Simulation summary

At the vdW-DF-C09 level, LaSeCl in F-43m, #216 shows a Hill shear modulus of 18.79 GPa, a modulus of elasticity (Hill average) of 51.24 GPa, a C11 of 114.3 GPa, a C12 of 36.62 GPa and a C44 of 11.01 GPa. At the PBEsol level, In4Ga2P3As3 in P3m1 shows a Hill shear modulus of 31.96 GPa, a modulus of elasticity (Hill average) of 82.13 GPa, a C11 of 110.8 GPa, a C12 of 42.76 GPa, a C13 of 35.51 GPa and a C33 of 124.2 GPa. According to PET-MAD-S 1.6 (machine-learned potential), CsLiZrBr4Cl2 in C2 has a Hill shear modulus of 5.16 GPa, a modulus of elasticity (Hill average) of 13.60 GPa, a Hill-averaged Poisson ratio of 0.317, a polycrystalline longitudinal sound velocity of 2.448 km s⁻¹, a vt (polycrystal) of 1.267 km s⁻¹ and a Debye characteristic temperature from elastic data of 128.3 K. At the BEEF-vdW level, Ag2HgSnS2Se2 in Fmm2, #42 shows a Hill shear modulus of 11.43 GPa, a modulus of elasticity (Hill average) of 31.34 GPa, a Hill-averaged Poisson ratio of 0.370, a polycrystalline longitudinal sound velocity of 3.153 km s⁻¹, a vt (polycrystal) of 1.431 km s⁻¹ and a Debye characteristic temperature from elastic data of 157.9 K. At the SevenNet-0 (machine-learned potential) level, Li2Cd2PSb in R3m, #160 shows a Hill shear modulus of 15.40 GPa, a modulus of elasticity (Hill average) of 41.06 GPa, a C11 of 56.49 GPa, a C12 of 30.81 GPa, a C13 of 31.10 GPa and a C33 of 73.24 GPa. At the PET-OMat-S (machine-learned potential) level, MgMnSn in P4/nmm shows a Hill shear modulus of 18.33 GPa, a modulus of elasticity (Hill average) of 47.38 GPa, a highest phonon frequency at q = 0 for the cell used in the calculation of 224.2 cm⁻¹, a Hill-averaged Poisson ratio of 0.292, a polycrystalline longitudinal sound velocity of 3.384 km s⁻¹ and a vt (polycrystal) of 1.833 km s⁻¹. At the PET-OMat-S (machine-learned potential) level, AuGeP in P3m1, #156 shows a Hill shear modulus of 27.05 GPa, a modulus of elasticity (Hill average) of 74.33 GPa, a C11 of 128.5 GPa, a C12 of 70.77 GPa, a C13 of 89.86 GPa and a C33 of 130.3 GPa. At the SevenNet-0+D3(BJ) (machine-learned potential) level, Sc4S3O4 in Amm2, #38 shows a Hill shear modulus of 46.15 GPa, a modulus of elasticity (Hill average) of 120.7 GPa, a Hill-averaged Poisson ratio of 0.308, a polycrystalline longitudinal sound velocity of 6.742 km s⁻¹, a vt (polycrystal) of 3.550 km s⁻¹ and a Debye characteristic temperature from elastic data of 490.1 K. At the EAM (force field) level, NiPtCu8 in P4/m, #83 shows a Hill shear modulus of 60.47 GPa, a modulus of elasticity (Hill average) of 158.6 GPa, a highest phonon frequency at q = 0 for the cell used in the calculation of 287.5 cm⁻¹, an energy of mixing ΔE_mix (reference states: PtCu4 and NiCu4, both in space group I4/m) of 7.807 meV/atom, a Hill-averaged Poisson ratio of 0.311 and a polycrystalline longitudinal sound velocity of 4.497 km s⁻¹. According to SOGGA, CsKIn2Pb2 in P4mm has a Hill shear modulus of 8.26 GPa, a modulus of elasticity (Hill average) of 21.20 GPa, a C11 of 37.56 GPa, a C12 of 18.42 GPa, a C13 of 8.89 GPa and a C33 of 16.46 GPa. According to SevenNet-0 (machine-learned potential), Zr4VWN6 in C2/m (remark: not the ground state) has a Hill shear modulus of 45.02 GPa, a modulus of elasticity (Hill average) of 127.8 GPa, a highest phonon frequency at q = 0 for the cell used in the calculation of 477.3 cm⁻¹, a Hill-averaged Poisson ratio of 0.419, a polycrystalline longitudinal sound velocity of 6.246 km s⁻¹ and a vt (polycrystal) of 2.325 km s⁻¹. According to PET-OMAD-S (machine-learned potential), TaPd6Sb in P4/mmm has a Hill shear modulus of 57.79 GPa, a modulus of elasticity (Hill average) of 156.9 GPa, a C11 of 246.2 GPa, a C12 of 131.8 GPa, a C13 of 159.9 GPa and a C33 of 256.6 GPa. According to PET-MAD-S 1.6 (machine-learned potential), Zr2RuHg in P4/mmm, #123 has a Hill shear modulus of 21.39 GPa, a modulus of elasticity (Hill average) of 60.51 GPa, a C11 of 184.8 GPa, a C12 of 83.78 GPa, a C13 of 93.94 GPa and a C33 of 151.5 GPa. According to MACE-MPA-0 (machine-learned potential), Mg2Rh4AlSi in P4/mmm, #123 has a Hill shear modulus of 87.28 GPa, a modulus of elasticity (Hill average) of 223.7 GPa, a C11 of 287.6 GPa, a C12 of 112.4 GPa, a C13 of 114.0 GPa and a C33 of 279.0 GPa. According to SevenNet-0 (machine-learned potential), Ga2Al2P3N in P3m1, #156 has a Hill shear modulus of 32.14 GPa, a modulus of elasticity (Hill average) of 85.97 GPa, a C11 of 128.0 GPa, a C12 of 74.25 GPa, a C13 of 59.72 GPa and a C33 of 150.6 GPa. At the PET-MAD-S 1.6 (machine-learned potential) level, NbTi5C6 in P-3m1, #164 shows a Hill shear modulus of 177.2 GPa, a modulus of elasticity (Hill average) of 428.8 GPa, a C11 of 479.1 GPa, a C12 of 126.1 GPa, a C13 of 137.6 GPa and a C33 of 457.2 GPa. According to MACE-MPA-0 (machine-learned potential), MnIrRhSn in Pmmm, #47 (remark: not the ground state) has a Hill shear modulus of 62.23 GPa, a modulus of elasticity (Hill average) of 168.7 GPa, a Hill-averaged Poisson ratio of 0.356, a polycrystalline longitudinal sound velocity of 4.724 km s⁻¹, a vt (polycrystal) of 2.236 km s⁻¹ and a Debye characteristic temperature from elastic data of 299.6 K. At the PET-MAD-S 1.6 (machine-learned potential) level, ordered In0.8Al0.2Sb in Imm2, #44 shows a Hill shear modulus of 21.71 GPa, a modulus of elasticity (Hill average) of 55.99 GPa, a Hill-averaged Poisson ratio of 0.289, an empirically estimated Vickers hardness of 3.279 GPa, a polycrystalline longitudinal sound velocity of 3.689 km s⁻¹ and a vt (polycrystal) of 2.009 km s⁻¹. According to MACE-MPA-0 (machine-learned potential), Sr2TaNbO7 in Cm, #8 has a Hill shear modulus of 19.90 GPa, a modulus of elasticity (Hill average) of 54.49 GPa, a highest phonon frequency at q = 0 for the cell used in the calculation of 802.8 cm⁻¹, an energy of mixing ΔE_mix (reference states: Sr2Nb2O7 and Sr2Ta2O7, both in space group C2/m) of 0.197 meV/atom, a Hill-averaged Poisson ratio of 0.369 and a polycrystalline longitudinal sound velocity of 4.578 km s⁻¹. At the PET-MAD-S 1.6 (machine-learned potential) level, KHCl2 in R-3m, #166 shows a Hill shear modulus of 1.84 GPa, a modulus of elasticity (Hill average) of 5.28 GPa, a C11 of 16.45 GPa, a C12 of 9.23 GPa, a C13 of 11.67 GPa and a C33 of 27.51 GPa. According to PET-MAD-S 1.6 (machine-learned potential), SrCu2S2 in I4/mmm, #139 has a Hill shear modulus of 34.90 GPa, a modulus of elasticity (Hill average) of 90.71 GPa, a C11 of 166.8 GPa, a C12 of 20.78 GPa, a C13 of 39.94 GPa and a C33 of 144.2 GPa. According to PET-MAD-S 1.6 (machine-learned potential), Rb2Sc2F4Br3Cl in I4mm, #107 has a Hill shear modulus of 22.50 GPa, a modulus of elasticity (Hill average) of 57.13 GPa, a highest phonon frequency at q = 0 for the cell used in the calculation of 554.2 cm⁻¹, an energy of mixing ΔE_mix (reference states: RbScF2Cl2 and RbScF2Br2, both in space group P4/mmm) of 1.839 meV/atom, a Hill-averaged Poisson ratio of 0.270 and a polycrystalline longitudinal sound velocity of 4.570 km s⁻¹. At the SevenNet-0 (machine-learned potential) level, Fe7Pt in Im-3m shows a Hill shear modulus of 50.22 GPa, a modulus of elasticity (Hill average) of 136.5 GPa, a C11 of 182.5 GPa, a C12 of 151.0 GPa, a C44 of 103.4 GPa and a Hill-averaged Poisson ratio of 0.359. According to SevenNet-0+D3(BJ) (machine-learned potential), Al3Ga5C2O8 in P1, #1 has a Hill shear modulus of 44.93 GPa, a modulus of elasticity (Hill average) of 119.3 GPa, a highest phonon frequency at q = 0 for the cell used in the calculation of 827.7 cm⁻¹, an energy of mixing ΔE_mix (reference states: Al4CO4 and Ga4CO4, both in space group Cmc21) of -7.439 meV/atom, a Hill-averaged Poisson ratio of 0.328 and a polycrystalline longitudinal sound velocity of 6.603 km s⁻¹.